β-chromium orthophosphate, +3% biaxial strain in (001), no Poisson relaxation by r2SCAN meta-GGA (remark: not the ground state) -> magnetic moment per atom 0.50 μB/atom
filled skutterudite Fe4LaSb12, +2.25% biaxial strain in (111), no Poisson relaxation by GGA-PBEsol -> magnetic moment per atom 0.06 μB/atom
tetragonal Au2Mn (space group I4/mmm, #139), +3% (001) biaxial strain by GGA-PBE -> magnetic moment per atom 1.35 μB/atom; vs measured: unstrained Au2Mn (tetragonal, I4/mmm): saturation moment per atom 1.13 μB (in a saturating field, field-induced ferromagnetic state, fields up to 300 kOe, pulsed-field magnetization)
orthorhombic VNiCsF6 (space group Imma, #74) by PBE+U -> magnetic moment per atom 0.00 μB/atom
cubic Co2Mo (space group Fd-3m, #227), +1.5% [001] uniaxial strain by GGA-PBEsol -> magnetic moment per atom 0.45 μB/atom
tetragonal NiCo5Mo2Ti2 (space group P4/mmm, #123) by GGA-PBE -> magnetic moment per atom 0.62 μB/atom
orthorhombic Ag3Ir (space group Pmm2, #25) by GGA-PBEsol -> magnetic moment per atom 0.04 μB/atom
orthorhombic Pb2AsVO6 (space group Pmm2, #25), constrained to the Pb2AsTaO6 lattice by LAK -> magnetic moment per atom 0.03 μB/atom
tetragonal Ga2FeTe4 (space group P-42m, #111), at a pressure of 3 GPa by GGA-PBE -> magnetic moment per atom 0.00 μB/atom
triclinic FeRb6Ge2O8 (space group P-1, #2) by r2SCAN meta-GGA -> magnetic moment per atom 0.23 μB/atom
tetragonal Mn2SmSi2 (space group I4/mmm, #139) by LAK -> magnetic moment per atom 2.01 μB/atom
tetragonal VTaSe5 (space group I4mm, #107) by GGA-PBEsol -> magnetic moment per atom 0.02 μB/atom
tetragonal barium ferroniobate (space group P4/mmm, #123), FM state by DFT-LDA -> magnetic moment per atom 0.39 μB/atom
MnSnCl6 (space group R3) by r2SCAN meta-GGA -> magnetic moment per atom 0.62 μB/atom
hexagonal ReMoTe4 (space group P-6m2, #187) by GGA-PBE -> magnetic moment per atom 0.09 μB/atom
cubic Ni3Mn (space group Pm-3m, #221), constrained to the MnPt3 lattice by optB88-vdW -> magnetic moment per atom 1.41 μB/atom; vs measured: unstrained Ni3Mn (Cu3Au(L1_2) type, ordered, Pm-3m): saturation moment per atom 1.1 μB (extrapolated to 0 K, highest reported value)
tetragonal RhNiLaGe2 (space group P4/nmm, #129) by GGA-PBE -> magnetic moment per atom 0.00 μB/atom
Co3Fe (space group Pm-3m) by DFT-LDA -> magnetic moment per atom 1.78 μB/atom
rock-salt europium monotelluride (space group Fm-3m, #225) by GGA-PBEsol -> magnetic moment per atom 3.50 μB/atom
orthorhombic CoFeB2 (space group Pmn21, #31), +1.5% (010) biaxial strain by GGA-PBEsol -> magnetic moment per atom 0.25 μB/atom
monoclinic VY2MgO6 (space group P21/c, #14) by r2SCAN meta-GGA -> magnetic moment per atom 0.10 μB/atom
trigonal CrAuTe2 (space group P-3m1, #164), +2% (11-20) biaxial strain by LAK -> magnetic moment per atom 0.80 μB/atom
orthorhombic Co6Cu (space group Cmcm, #63) by GGA-PBE -> magnetic moment per atom 1.44 μB/atom
tetragonal Zn3Mn (space group P4/mmm, #123), -0.8% (001) biaxial strain by GGA-PBE -> magnetic moment per atom 0.00 μB/atom